Simulation summary

## N<sub>2</sub> on the clean Ta-terminated (0001) surface of θ-TaN, adsorbed as the whole molecule, 1.12 per square nanometre
r2SCAN+rVV10 results
remark: the surface is metastable, as it has a lower form
net Bader charge on the adsorbate: -1.90 e
work function change on adsorption: -0.11 eV

## adsorbed SiI<sub>3</sub> on the silicon-terminated (210) surface of HfSi (indexed with b < c < a)
rev-vdW-DF2 results
remark: an adsorbate has partly split; some starts fell apart, so it may be short-lived
net Bader charge on the adsorbate: -0.87 e
work function change on adsorption (one adsorbate per 1.07 nm²): 0.31 eV
highest harmonic wavenumber of the adsorbate: 250 cm-1

## SiH3SiH2 adsorbed on Ru(0001) precovered with 11.8 Si per nm², 1.02 nm² cell
rev-vdW-DF2 results
remark: the surface itself rearranges; the layer rearranges into a lower form than its reference
net Bader charge on the adsorbate: 0.14 e
work function change on adsorption: -0.21 eV
highest harmonic wavenumber of the adsorbate: 2160 cm-1

## ClF3 adsorbed on Si(100)-(2×1), with one OH and one H on each dimer, and every OH on the same side of the row, coverage 0.85 per nm², intact
r2SCAN+rVV10 results
remark: at best metastable, as a reacted form is lower in r2SCAN+rVV10
net Bader charge on the adsorbate: -0.20 e
vacuum level shift on adsorption: 0.56 eV

## NbCl<sub>5</sub> on α-quartz SiO<sub>2</sub>(0001) with 9.7 geminal silanols per nm², adsorbed as the whole molecule, 0.70 per square nanometre
r2SCAN+rVV10 results
net Bader charge on the adsorbate: -0.03 e
vacuum level shift on adsorption: 0.15 eV

## W(110) with adsorbed Co(CO)<sub>3</sub>(NO) and no other surface species or termination layer, adsorbed as the whole molecule, 0.88 per square nanometre
r2SCAN+rVV10 results
net Bader charge on the adsorbate: -3.14 e
work function change on adsorption: 0.28 eV

## O3 adsorbed on hydroxylated rutile SnO2(110), with 4.7 terminal OH and 4.7 bridging OH per nm², coverage 0.78 per nm², intact
r2SCAN+rVV10 results
net Bader charge on the adsorbate: -0.03 e
vacuum level shift on adsorption: -0.09 eV

## CCN(ads) on Ir(111)
rev-vdW-DF2 results
net Bader charge on the adsorbate: -0.47 e
work function change on adsorption (one adsorbate per 1.03 nm²): 0.76 eV
highest harmonic wavenumber of the adsorbate: 2164 cm-1

## adsorbed SiH<sub>4</sub> on a fluorinated wz-ZnO (10-10) surface carrying 11.9 F atoms per nm², adsorbed as the whole molecule, 0.75 per square nanometre
r2SCAN+rVV10 results
remark: the surface is metastable, as it has a lower form
net Bader charge on the adsorbate: 0.07 e
vacuum level shift on adsorption: -0.29 eV

## EtCOOH adsorbed on bare NiSi(010), in the setting Pnma, whose b is the shortest axis, adsorbed as the whole molecule, 0.89 per square nanometre
r2SCAN+rVV10 results
remark: the thin slab distorts; the surface is metastable, as it has a lower form; at best metastable, as a reacted form is lower in r2SCAN+rVV10; a bond of the surface opens
net Bader charge on the adsorbate: -1.43 e
work function change on adsorption: -0.26 eV

## Ru(C6H6) adsorbed on Ru/Si-terminated CsCl-type RuSi(110)
rev-vdW-DF2 results
net Bader charge on the adsorbate: -0.08 e
work function change on adsorption (one adsorbate per 0.97 nm²): -1.01 eV
highest harmonic wavenumber of the adsorbate: 3105 cm-1

## SiCl<sub>4</sub> adsorbed on Pt(111)-(2×2)-O with 0.25 ML O in fcc hollows, adsorbed as the whole molecule, 0.94 per square nanometre
r2SCAN+rVV10 results
remark: partly dissociated, with a bond stretched by over 18%; at best metastable, as a reacted form is lower in r2SCAN+rVV10; a bond of the surface opens
net Bader charge on the adsorbate: 0.46 e
work function change on adsorption: 0.44 eV

## COS on clean anatase TiO<sub>2</sub>(101), adsorbed as the whole molecule, 0.86 per square nanometre
r2SCAN+rVV10 results
net Bader charge on the adsorbate: 0.01 e
vacuum level shift on adsorption: -0.43 eV

## SiHMe3 adsorbed on bare monoclinic HfO2(-111), adsorbed as the whole molecule, 0.76 per square nanometre
r2SCAN+rVV10 results
net Bader charge on the adsorbate: 0.05 e
vacuum level shift on adsorption: -0.64 eV

## CH<sub>3</sub>C/TaSi<sub>2</sub>(10-12) (Si-terminated)
rev-vdW-DF2 results
net Bader charge on the adsorbate: -1.65 e
work function change on adsorption (one adsorbate per 1.53 nm²): -0.13 eV
highest harmonic wavenumber of the adsorbate: 2968 cm-1

## OH adsorbed on Mo(110) precovered with 2.3 (Cp) per nm², 1.75 nm² cell
rev-vdW-DF2 results
net Bader charge on the adsorbate: -0.66 e
work function change on adsorption: -0.05 eV
highest harmonic wavenumber of the adsorbate: 3597 cm-1

## SiH<sub>2</sub>Cl<sub>2</sub> on a suspended single layer of WSe<sub>2</sub>, adsorbed as the whole molecule, 0.66 per square nanometre
r2SCAN+rVV10 results
net Bader charge on the adsorbate: -0.01 e
vacuum level shift on adsorption: -0.10 eV

## hexafluoroacetylacetone (enol) adsorbed on fluorinated α-Al2O3(0001), with 15.3 bridging F per nm², adsorbed as the whole molecule, 0.73 per square nanometre
r2SCAN+rVV10 results
net Bader charge on the adsorbate: 0.01 e
vacuum level shift on adsorption: 0.07 eV

## H<sub>2</sub>O adsorbed on H-terminated Ge(100)-(2×1) with one H per dimer atom, adsorbed as the whole molecule, 0.78 per square nanometre
r2SCAN+rVV10 results
net Bader charge on the adsorbate: -0.03 e
vacuum level shift on adsorption: -0.08 eV

## AlCl3 on a free-standing MoSe2 monolayer, coverage 0.66 per nm², intact
r2SCAN+rVV10 results
net Bader charge on the adsorbate: -0.02 e
vacuum level shift on adsorption: 0.64 eV

## Mo(HBr)NBr<sub>2</sub> on Mo/N-terminated β-Mo<sub>2</sub>N(001)
rev-vdW-DF2 results
remark: a bond is so stretched that an adsorbate may be little more than its pieces; some starts fell apart, so it may be short-lived
net Bader charge on the adsorbate: -0.94 e
work function change on adsorption (one adsorbate per 1.08 nm²): 0.01 eV
highest harmonic wavenumber of the adsorbate: 1655 cm-1

## Ni(PF3)2 adsorbed on Ni-terminated δ-Ni2Si(100) (axes b < a < c)
rev-vdW-DF2 results
remark: some starts fell apart, so it may be short-lived
net Bader charge on the adsorbate: -0.26 e
work function change on adsorption (one adsorbate per 1.05 nm²): 0.36 eV
highest harmonic wavenumber of the adsorbate: 843 cm-1

## Co(PF<sub>3</sub>)<sub>2</sub> on the mixed cobalt/silicon-terminated CoSi<sub>2</sub> (110) surface
rev-vdW-DF2 results
net Bader charge on the adsorbate: -0.41 e
work function change on adsorption (one adsorbate per 1.21 nm²): 0.44 eV
highest harmonic wavenumber of the adsorbate: 849 cm-1

## Si2H6 adsorbed on bare Ni(111), coverage 1.20 per nm², intact
r2SCAN+rVV10 results
remark: partly dissociated, with a bond stretched by over 18%; at best metastable, as a reacted form is lower in r2SCAN+rVV10; some Bader basins are ill defined
net Bader charge on the adsorbate: 0.46 e